Crystal  Symmetry  Case  Method  Result
SrYAuTe3  P21/m  -  r2SCAN+rVV10 shifted to the HSE06 gap  calculated onset above band gap 0.19 eV; onset of direct absorption at 10 per μm 2.47 eV; direct absorption at 589 nm 3.9 per μm; efficiency of an ideal solar cell 0.5 μm thick by direct absorption 21.1 %
Mn(H2PO4)2·4H2O  P-1  -  r2SCAN+U+rVV10  gap slope with pressure 1.9 meV/GPa; calculated gap slope with log volume -0.06 eV; calculated least direct gap slope with log volume 0.04 eV; log moment slope with log volume 0.00; hydrostatic bulk modulus 32.8 GPa
Pu2ONBr  C2/m  -  r2SCAN  magnetic moment 0.00 μB per atom
Ba2ScZn3Sn4  P-4m2  -  r2SCAN  quadrupole coupling size (Sc) 6.19 MHz; highest NQR line (Sc) 1.33 MHz
Si(CN2)2  Pn-3m  -  r2SCAN + spin-orbit coupling  r2SCAN gap with the coupling 4.82 eV
Ra2CeO4  Pbam  -  r2SCAN  electrons per atom (filled shells, Ce 5d) 1.5; band centre from the valence band top (filled shells, Ce 5d) -1.77 eV; electrons per atom (filled shells, Ce 4f) 0.9; band centre from the valence band top (filled shells, Ce 4f) -0.62 eV; electrons per atom (filled shells, O 2p) 5.0; band centre from the valence band top (filled shells, O 2p) -1.10 eV
Ru2ZnGe  Fm-3m  -  r2SCAN  unscreened plasma energy of free electrons 6.98 eV; lowest plasmon 1.88 eV; width of clear window above plasmon 0.00 eV; sunlight absorbed by an opaque piece 36 %; daylight through a 10 nm film 40 %; mean interband ε2 from 800 to 2500 nm 12
ordered Mg0.5Cd0.5S  R3m  -  r2SCAN  bulk modulus 60 GPa
AgCoIrF6  P-31c  193Ir Mössbauer spectroscopy  r2SCAN  isomer shift against Ir metal (Ir) -3.08 mm/s
InHf4N3  P63/mmc  -  r2SCAN  wavelength (dip in reflectance) 610 nm; reflectance (dip in reflectance) 61 %
Ni13Pd2  P-1  -  r2SCAN  magnetisation 0.69 T; spin polarisation at Fermi level -76 %
BaAg6Se4  I4/mmm  -  r2SCAN  formation energy -0.51 eV per atom